DFT results

crystal, symmetry, case, functional, remark, result
Ti2Ni4ZnAl, P-3m1, -3.6% uniaxial strain along [1-100], BEEF-vdW, -, electronic density of states near the Fermi level (within about 0.2 eV) 0.803 states/eV per atom; energy relative to the unstrained structure 9.170 meV per atom; applied uniaxial stress (σ > 0 for tension) -5.944 GPa
LaSi₂SrZn₂, Pmma, -, HSE06, -, calculated band-gap energy 0.00 eV
Ti2TaVN2, P4mm, -, PET-OMat-S (machine-learned potential), without LO-TO splitting, top zone-centre optical mode 634 cm-1
BiOSbSe₂, Cmc2₁, in the unit cell of BiSbOS₂, HSE06, -, calculated band-gap energy 1.02 eV